compound & space group & theory & result \\
\hline
Sc$_{4}$Zn$_{3}$Al & R$\bar{3}$m, #166 & r²SCAN & EFG V$_{zz}$ (Al) -0.17 ×10²¹ V/m²; EFG asymmetry parameter η at the Al site 0.00; size of the Al NMR quadrupolar coupling C$_{Q}$ 0.603 MHz; max. NQR freq. (Al) 0.181 MHz \\
C$_{16}$H$_{14}$Cl$_{2}$N$_{2}$O$_{2}$ & P$\bar{1}$, #2 & r2SCAN+rVV10 & EFG V$_{zz}$ (O) 13.2 ×10²¹ V/m²; EFG asymmetry parameter η at the O site 0.44; size of the O NMR quadrupolar coupling C$_{Q}$ 8.20 MHz; max. NQR freq. (O) 2.37 MHz; EFG V$_{zz}$ (N) -7.90 ×10²¹ V/m²; EFG asymmetry parameter η at the N site 0.67 \\
Cs$_{4}$PCl & R$\bar{3}$m, #166 & r2SCAN+rVV10 & EFG V$_{zz}$ (P) 0.84 ×10²¹ V/m²; EFG asymmetry parameter η at the P site 0.00; EFG V$_{zz}$ (Cl) -1.20 ×10²¹ V/m²; EFG asymmetry parameter η at the Cl site 0.00; size of the Cl NMR quadrupolar coupling C$_{Q}$ 2.37 MHz; max. NQR freq. (Cl) 1.19 MHz \\
CaAgSb & Pnma, #62 & r²SCAN & EFG V$_{zz}$ (Ca) 0.64 ×10²¹ V/m²; EFG asymmetry parameter η at the Ca site 0.04; size of the Ca NMR quadrupolar coupling C$_{Q}$ 0.629 MHz; max. NQR freq. (Ca) 0.135 MHz; EFG V$_{zz}$ (Ag) -1.88 ×10²¹ V/m²; EFG asymmetry parameter η at the Ag site 0.48 \\
Rb$_{2}$TlCrBr$_{6}$ & P2$_{1}$/c, #14 & r2SCAN+U+rVV10 & EFG V$_{zz}$ (Rb) -1.88 ×10²¹ V/m²; EFG asymmetry parameter η at the Rb site 0.19; size of the Rb NMR quadrupolar coupling C$_{Q}$ 6.06 MHz; max. NQR freq. (Rb) 3.05 MHz; EFG V$_{zz}$ (Tl) 2.34 ×10²¹ V/m²; EFG asymmetry parameter η at the Tl site 0.54 \\
La$_{2}$PdScO$_{6}$ & C2/m, #12 & r²SCAN & EFG V$_{zz}$ (La) -14.3 ×10²¹ V/m²; EFG asymmetry parameter η at the La site 0.72; size of the La NMR quadrupolar coupling C$_{Q}$ 71.1 MHz; max. NQR freq. (La) 14.4 MHz; EFG V$_{zz}$ (Sc) 1.67 ×10²¹ V/m²; EFG asymmetry parameter η at the Sc site 0.93 \\
C10H10O2S2 & C2/c & r2SCAN+rVV10 & EFG V$_{zz}$ (O) 17.0 ×10²¹ V/m²; EFG asymmetry parameter η at the O site 0.82; size of the O NMR quadrupolar coupling C$_{Q}$ 10.5 MHz; max. NQR freq. (O) 2.87 MHz; EFG V$_{zz}$ (S) 16.5 ×10²¹ V/m²; EFG asymmetry parameter η at the S site 0.56 \\
Sc$_{8}$Ge$_{3}$BiTe$_{4}$ & R$\bar{3}$m, #166 & r²SCAN & EFG V$_{zz}$ (Ge) 0.57 ×10²¹ V/m²; EFG asymmetry parameter η at the Ge site 0.05; size of the Ge NMR quadrupolar coupling C$_{Q}$ 2.68 MHz; max. NQR freq. (Ge) 0.446 MHz; EFG V$_{zz}$ (Bi) 0.75 ×10²¹ V/m²; EFG asymmetry parameter η at the Bi site 0.00 \\
La$_{4}$NS$_{3}$Cl$_{3}$ & P6$_{3}$mc, #186 & r²SCAN & EFG V$_{zz}$ (N) 1.26 ×10²¹ V/m²; EFG asymmetry parameter η at the N site 0.00; size of the N NMR quadrupolar coupling C$_{Q}$ 0.622 MHz; max. NQR freq. (N) 0.467 MHz; EFG V$_{zz}$ (S) 1.23 ×10²¹ V/m²; EFG asymmetry parameter η at the S site 0.74 \\
Ba2Ce(CO3)3F & P21/m & r2SCAN+U & EFG V$_{zz}$ (F) 1.15 ×10²¹ V/m²; EFG asymmetry parameter η at the F site 0.84 \\
Li$_{2}$Nb$_{2}$OsIrGa$_{2}$ & P$\bar{4}$m2, #115 & r²SCAN & EFG V$_{zz}$ (Nb) 0.47 ×10²¹ V/m²; EFG asymmetry parameter η at the Nb site 0.97; size of the Nb NMR quadrupolar coupling C$_{Q}$ 3.60 MHz; max. NQR freq. (Nb) 0.551 MHz; EFG V$_{zz}$ (Ga) -1.36 ×10²¹ V/m²; EFG asymmetry parameter η at the Ga site 0.99 \\
Ca$_{2}$Ni$_{3}$PtP$_{4}$ & P$\bar{4}$m2, #115 & r²SCAN & EFG V$_{zz}$ (Ca) -0.12 ×10²¹ V/m²; EFG asymmetry parameter η at the Ca site 0.11; size of the Ca NMR quadrupolar coupling C$_{Q}$ 0.117 MHz; max. NQR freq. (Ca) 0.025 MHz \\
HfZr$_{5}$P$_{6}$ & C2/m, #12 & r²SCAN & EFG V$_{zz}$ (Hf) 0.40 ×10²¹ V/m²; EFG asymmetry parameter η at the Hf site 0.42; size of the Hf NMR quadrupolar coupling C$_{Q}$ 32.6 MHz; max. NQR freq. (Hf) 6.86 MHz \\
Zn$_{5}$MnO$_{4}$(BO$_{3}$)$_{2}$ & Pmc2$_{1}$, #26 & r2SCAN+U & EFG V$_{zz}$ (Mn) 2.45 ×10²¹ V/m²; EFG asymmetry parameter η at the Mn site 0.72; size of the Mn NMR quadrupolar coupling C$_{Q}$ 19.5 MHz; max. NQR freq. (Mn) 5.41 MHz \\
Sr$_{2}$MgAu$_{3}$Al$_{4}$ & P$\bar{4}$m2, #115 & r²SCAN & EFG V$_{zz}$ (Sr) 2.96 ×10²¹ V/m²; EFG asymmetry parameter η at the Sr site 0.12; size of the Sr NMR quadrupolar coupling C$_{Q}$ 21.8 MHz; max. NQR freq. (Sr) 3.63 MHz; EFG V$_{zz}$ (Mg) -0.75 ×10²¹ V/m²; EFG asymmetry parameter η at the Mg site 0.00 \\
MgPd$_{6}$Au$_{8}$ & R$\bar{3}$, #148 & r²SCAN & EFG V$_{zz}$ (Mg) 0.56 ×10²¹ V/m²; EFG asymmetry parameter η at the Mg site 0.00; size of the Mg NMR quadrupolar coupling C$_{Q}$ 2.68 MHz; max. NQR freq. (Mg) 0.804 MHz; EFG V$_{zz}$ (Pd) 1.96 ×10²¹ V/m²; EFG asymmetry parameter η at the Pd site 0.49 \\
Ba2PaScAs4 & P2/m & r2SCAN+rVV10 & EFG V$_{zz}$ (Sc) 0.46 ×10²¹ V/m²; EFG asymmetry parameter η at the Sc site 0.42; size of the Sc NMR quadrupolar coupling C$_{Q}$ 2.44 MHz; max. NQR freq. (Sc) 0.515 MHz \\
Hf3InP & Cmcm & r²SCAN & EFG V$_{zz}$ (In) 8.94 ×10²¹ V/m²; EFG asymmetry parameter η at the In site 0.46; size of the In NMR quadrupolar coupling C$_{Q}$ 167 MHz; max. NQR freq. (In) 27.4 MHz; EFG V$_{zz}$ (P) -0.56 ×10²¹ V/m²; EFG asymmetry parameter η at the P site 0.31 \\
La$_{2}$Hf$_{2}$O$_{5}$Te$_{2}$ & I4/mmm, #139 & r2SCAN+rVV10 & EFG V$_{zz}$ (La) 8.83 ×10²¹ V/m²; EFG asymmetry parameter η at the La site 0.00; size of the La NMR quadrupolar coupling C$_{Q}$ 44.0 MHz; max. NQR freq. (La) 9.42 MHz; EFG V$_{zz}$ (Hf) 11.7 ×10²¹ V/m²; EFG asymmetry parameter η at the Hf site 0.00 \\
BaMg$_{2}$Pd$_{3}$ & P6/mmm, #191 & r²SCAN & EFG V$_{zz}$ (Ba) 4.74 ×10²¹ V/m²; EFG asymmetry parameter η at the Ba site 0.00; size of the Ba NMR quadrupolar coupling C$_{Q}$ 27.0 MHz; max. NQR freq. (Ba) 13.5 MHz; EFG V$_{zz}$ (Mg) -2.13 ×10²¹ V/m²; EFG asymmetry parameter η at the Mg site 0.00 \\
PbEu$_{2}$SnTe$_{4}$ & P4/mmm, #123 & r2SCAN+rVV10 & EFG V$_{zz}$ (Sn) 1.08 ×10²¹ V/m²; EFG asymmetry parameter η at the Sn site 0.06 \\
WMo$_{2}$Fe & Cmm2, #35 & r²SCAN & EFG V$_{zz}$ (W) 6.53 ×10²¹ V/m²; EFG asymmetry parameter η at the W site 0.06; EFG V$_{zz}$ (Fe) -2.12 ×10²¹ V/m²; EFG asymmetry parameter η at the Fe site 0.39 \\
La$_{2}$CuAu & P2$_{1}$/m, #11 & r²SCAN & EFG V$_{zz}$ (Cu) 3.89 ×10²¹ V/m²; EFG asymmetry parameter η at the Cu site 0.05; size of the Cu NMR quadrupolar coupling C$_{Q}$ 20.7 MHz; max. NQR freq. (Cu) 10.3 MHz \\
CsLu(SeO$_{4}$)$_{2}$ & P$\bar{3}$, #147 & r²SCAN & EFG V$_{zz}$ (Cs) 6.41 ×10²¹ V/m²; EFG asymmetry parameter η at the Cs site 0.00; size of the Cs NMR quadrupolar coupling C$_{Q}$ 0.532 MHz; max. NQR freq. (Cs) 0.114 MHz; EFG V$_{zz}$ (Lu) -4.28 ×10²¹ V/m²; EFG asymmetry parameter η at the Lu site 0.00 \\